rVV10 predicts that 1T-silicon ditelluride (ε_[11-20] = +2%, uniaxial) (remark: without LO-TO splitting) has a highest zone-center phonon frequency of 268 cm-1.
r2SCAN gives Ga₃In₂P₃As₂ (R3m) (biaxially strained by +1.5% in the (11-20) plane, cell otherwise fixed) (remark: without LO-TO splitting) a highest zone-center phonon frequency of 354 cm-1.
PBEsol gives Cu2HfAs2 (P-3m1) (remark: without LO-TO splitting) a highest zone-center phonon frequency of 239 cm-1.
PBEsol gives In₃Co₂Ni (P4/mmm) (remark: without LO-TO splitting) a highest zone-center phonon frequency of 201 cm-1.